## BaTi2O5 (space group Pnma, no. 62), H_i center
r2SCAN with HSE06 band edges results
transition level above valence band (+1/0): 3.77 eV
transition level below conduction band (+1/0): 0.76 eV

## ordered inverse spinel MgGa2O4 (space group P4122, no. 91), small hole polaron
DFT-r2SCAN results
trapping energy: 0.57 eV
level above valence band: 1.77 eV
distortion energy: 1.20 eV
hopping barrier: 0.09 eV